Ag$_{2}$NbO$_{3}$ in #148 by r2SCAN+rVV10 => net magnetic moment μ 0.00 Bohr magnetons per atom
Ni$_{2}$Zr(CN$_{2}$)N$_{2}$ in #14 by r2SCAN+rVV10 => net magnetic moment μ 0.00 Bohr magnetons per atom
BiOF in I-4 by r2SCAN meta-GGA => heat of formation -1.85 eV/atom
GaTi$_{2}$TaO$_{8}$ (010) in #7 by r2SCAN meta-GGA => surface energy σ 1.04 J/m^2
Hf6Zr2C in I4/mmm by r2SCAN meta-GGA => heat of formation -0.15 eV/atom
Zn$_{2}$InCrS$_{5}$ in #7 by r2SCAN+rVV10 => ΔE vs. competing phases 49 meV per atom
BaFeTe3 in P-1 by r2SCAN meta-GGA => site magnetic moment (max.) 3.12 μ_B, J$_{s}$ 0.00 T, abs(P(E$_{F}$)) 0.00 %, magnetic energy difference ΔE = E$_{other}$ − E$_{FM}$ (lowest-energy other order) -122 meV per magnetic atom
CaLaThB3N6 in P-1 by HSE06 hybrid DFT => calculated E$_{g}$ 3.33 eV
ScNi$_{4}$P$_{2}$ in #65 by r2SCAN meta-GGA => atomic volume 12.2 Å^3/atom
Zr$_{2}$IrSn in #12 by r2SCAN meta-GGA => calculated density 9.67 g/cm^3, ΔE vs. competing phases 41 meV per atom, energy of cohesion 6.21 eV/atom, density of states at the Fermi level 0.53 per eV per atom
CuSn$_{3}$As$_{5}$ in #1, no spin by r2SCAN+rVV10 => calculated E$_{g}$ 0.00 eV
TiNi5Ge in P-1 by r2SCAN meta-GGA => heat of formation -0.33 eV/atom
Pb$_{2}$ZrO$_{5}$ in #14 by PET-MAD, harmonic, on a structure that the potential relaxed and DFT didn't => lowest Γ-point optical phonon frequency from a machine-learned potential (negative if imaginary) 29 1/cm, highest zone-centre mode wavenumber from an ML force field neglecting LO/TO splitting 720 1/cm, minimum phonon frequency over cell-doubling q-points with a machine-learned interatomic potential (negative values denote imaginary frequencies) 16 1/cm, imaginary soft-mode frequency from an ML potential (most negative value, 0 if none) 0 1/cm, phonon ω$_{max}$ (MLIP) 720 1/cm, ⟨ω$_{ph}$⟩ (ML potential) 286 1/cm
swedenborgite BaCaCo$_{4}$O$_{7}$ by r2SCAN+U => heat of formation -1.84 eV/atom
ScCrS$_{3}$ (10$\bar{1}$1) in #182 by r2SCAN meta-GGA (remark: may be polar) => surface energy σ 0.83 J/m^2
Ir$_{2}$VO$_{7}$ in #33 by r2SCAN+rVV10 => atomic volume 10.4 Å^3/atom